Computed values

Task: estimate the DFT-LDA result for Hf3Te2 (I4/mmm) (+4.5% uniaxial strain along [100]).
Answer: density of states within about 0.2 eV of the Fermi energy 0.499 states/eV per atom, energy relative to the unstrained structure 14.09 meV atom⁻¹ and uniaxial stress σ (positive in tension) 4.681 GPa

Task: estimate the r2SCAN meta-GGA result for Bi₂Se₂Te (I4/mmm).
Answer: density of states within about 0.2 eV of the Fermi energy 0.290 states/eV per atom

Q: What does WC give for trigonal BaSi₂?
A: The density of states within about 0.2 eV of the Fermi energy is 0.325 states/eV per atom and the Fermi-surface average of v_F is 5.483 10⁵ m/s.

Task: estimate the HSE06 hybrid DFT result for CoSn₂ (I4/mcm).
Answer: density of states within about 0.2 eV of the Fermi energy 0.316 states/eV per atom

Task: estimate the DFT-LDA result for HfP₂ScV₂ (I4mm).
Answer: density of states within about 0.2 eV of the Fermi energy 0.401 states/eV per atom

Task: estimate the DFT (PBEsol) result for SbTiZn₅ (P4/mmm).
Answer: density of states within about 0.2 eV of the Fermi energy 0.545 states/eV per atom, Hill shear modulus 42.53 GPa, E_Hill 109.8 GPa, second-order elastic constant C11 120.5 GPa, second-order elastic constant C12 73.03 GPa and second-order elastic constant C13 64.00 GPa

Q: What does WC give for Ca₂Ga₃Sr (P4/mmm) (remark: doubtful)?
A: The density of states within about 0.2 eV of the Fermi energy is 0.566 states/eV per atom.

Task: estimate the r2SCAN meta-GGA result for CGe₄Si (P3m1).
Answer: density of states within about 0.2 eV of the Fermi energy 0.071 states/eV per atom

Q: What does HSE06 hybrid DFT give for AgAu₂In₂Sn (P-4m2) (-2.25% biaxial strain in the (001) plane, other dimensions held)?
A: The density of states within about 0.2 eV of the Fermi energy is 0.275 states/eV per atom and the mean in-plane normal stress in the tension-positive convention is -4.247 GPa.

Task: estimate the DFT (PBEsol) result for Al₄CdN₄Te (R3m).
Answer: density of states within about 0.2 eV of the Fermi energy 0.142 states/eV per atom

Task: estimate the r²SCAN+SOC result for AuPt₂Zn (P4/mmm).
Answer: density of states within about 0.2 eV of the Fermi energy 0.628 states/eV per atom

Q: What does r²SCAN+rVV10 give for Mg3Ir2Cu (Cmmm)?
A: The density of states within about 0.2 eV of the Fermi energy is 0.222 states/eV per atom.